* monoclinic gallium(III) oxide, substitutional iridium impurity at the gallium site (Ir_Ga), octahedral Ga site, neutral charge state, defect concentration 1 × 10²⁰ cm⁻³, directionally averaged: HSE06 (partly with r²SCAN force constants) + T-matrix and Boltzmann transport (remark: the same calculation in r2SCAN missed its lab check) κL at 200 K 23.6 W/(m·K), κL at 400 K 10.9 W/(m·K), κL at 600 K 7.24 W/(m·K)